Simulation summary

crystal  system  theory  remark  binding energy (positive if bound) relative to 3 separate atoms of interstitial H 6.8 Å into the 4H-SiC (Fermi level at the VBM of 4H-SiC) [eV]  binding energy (positive if bound) relative to 3 separate atoms of interstitial H 6.8 Å into the 4H-SiC (Fermi level at mid-gap of 4H-SiC) [eV]
Si vacancy with added 3 H near the interface of SiO2 on 4H-SiC(11-20)  4H-SiC side, 2.3 Å from interface no. 1  HSE06  one site in one model; the defect moves or rebonds away from this site; its rebonding leaves an atom further out short of a bond; not checked against measurements  2.93  10.39